r2SCAN predicts that the (010) facet of BaCuSbSe3 in P2_1/m, no. 11 (thickness t = 6.2 Å) has an ionization potential of 4.23 eV.
HSE06 predicts that the (11-20) facet of ordered Cd0.8Hg0.2Se in R3m, no. 160 (thickness t = 8.6 Å) has an ionization potential of 6.19 eV.
r2SCAN+D3(BJ)-ATM gives the (010) facet of ordered In0.5Ga0.5As0.5Sb0.5 in Cm, no. 8 (thickness t = 10.8 Å) an ionization potential of 4.91 eV.
HSE06 predicts that the (010) facet of CaLaAgTe3 in P2_1/m, no. 11 (thickness t = 8.7 Å) has an ionization potential of 5.26 eV.
mTASK gives the (001) facet of ordered Ge0.4Si0.6 in C2/c, no. 15 (d_slab = 15.5 Å, hydrogen termination) an ionization potential of 4.75 eV.
sX-LDA gives a neutral Se-on-Pt antisite in a sheet of MnPt2Se6 (supercell of 27 atoms) (remark: doubtful) an ionization potential of 5.74 eV.
WC predicts that the (110) facet of SrBiBS4 in C2/m, no. 12 (thickness t = 11.2 Å) has an ionization potential of 5.37 eV.
rVV10 gives a 2D sheet of HfTeSe4 in P2/m, no. 10 (4 layers thick) an ionization potential of 5.73 eV.
PBEsol gives the (100) facet of ordered In0.2Ga0.8As in I-4m2, no. 119 (thickness t = 4.1 Å) an ionization potential of 5.07 eV.
PBEsol predicts that the (110) facet of chalcopyrite CuGaSe2 in I-42d, no. 122 (thickness t = 4.0 Å) has an ionization potential of 5.61 eV.
LDA gives the (100) facet of ordered Mg0.5Zn0.5O in Pmmn, no. 59 (thickness t = 6.0 Å) an ionization potential of 4.89 eV.
LDA predicts that the (010) facet of CoPSe in Pca2_1, no. 29 (thickness t = 11.1 Å) has an ionization potential of 5.48 eV.
HSE06 gives the (100) facet of Ga2AlNP2 in I-4m2, no. 119 (thickness t = 5.5 Å) an ionization potential of 5.53 eV.
HSE03 gives the (010) facet of ordered Mg0.4Cd0.6S0.8Se0.2 in Imm2, no. 44 (thickness t = 8.2 Å) an ionization potential of 6.26 eV.
HSE06 gives the (100) facet of ordered Mg0.6Hg0.4Se in I-4m2, no. 119 (thickness t = 4.3 Å) an ionization potential of 6.05 eV.
PBEsol gives a 2D sheet of Hf2ZrS4Se2 an ionization potential of 6.00 eV.